Simulation summary

C3Ga2Ti5 in R-3m, rhombohedral was studied in r²SCAN, where its average Bader charge of Ti equals 1.58 e, its average Bader charge of Ga equals -0.95 e and its average Bader charge of C equals -2.00 e.
CuZn3Zr2 in P6_3/mmc, hexagonal was studied in r²SCAN, where its N_4d(E_F) of Zr in states/(eV·Zr atom) equals 0.81, its N_3d(E_F) of Cu in states/(eV·Cu atom) equals 0.13 and its N_3d(E_F) of Zn in states/(eV·Zn atom) equals 0.013.
Within r²SCAN, La3NiSn3Ge2 in P-62m is found to have a computed energy gap of 0.00 eV.
Within r2SCAN shifted to the HSE06 gap + spin-orbit coupling, Al2Bi3Cs3 in P2_1/m, monoclinic is found to have a zero-frequency electronic refractive index of 3.19, an ion-clamped dielectric constant of 10.2, a n(589 nm) of 3.60, a zero-frequency electronic birefringence Δn(0) of 0.401, an optical birefringence at 589 nm of 0.355 and a direct optical absorption onset E_onset at 1 μm⁻¹ of 0.96 eV.
Within r²SCAN, TaZr8 in I4/mmm, tetragonal is found to have a N_4d(E_F) of Zr in states/(eV·Zr atom) of 1.23 and a N_5d(E_F) of Ta in states/(eV·Ta atom) of 1.18.
Within r²SCAN, CoNiTi4 in P4/mcc, tetragonal is found to have a net magnetization of 0.00 μB/atom.
Within r²SCAN, Ti8In4BN3 in P-3m1 is found to have a ρλ product along the least favorable axis of 42.2 ×10⁻¹⁶ Ω m².
BaInNi2 in R-3m, rhombohedral was studied in r²SCAN, where its Ni quadrupolar coupling magnitude equals 16.0 MHz, its highest Ni NQR frequency equals 8.01 MHz, its V_zz(In) equals 24.0 ×10²¹ V/m², its indium electric field gradient (EFG) asymmetry parameter equals 0.00, its In quadrupolar coupling magnitude equals 447 MHz and its highest In NQR frequency equals 74.5 MHz.